compound & symmetry & system & method & result \\
\hline
Pd2In3 & P-3m1 & +1.2% biaxial strain in the (0001) plane & DFT (LDA) & average DOS within approximately ±0.2 eV of the Fermi level 0.312 states/eV per atom \\
orthorhombic HMnOI & Pmc2$_1$, no. 26 & (010) in-plane biaxial strain of -3%, no out-of-plane cell relaxation & DFT-HSE06 & net magnetization 0.0 μ_B/atom \\